First-principles data

WZrS₂Te₂ (Pm) was studied in PBE+D3(BJ), where its mean distance from the Zr site to its 3 nearest neighbours equals 2.496 Å.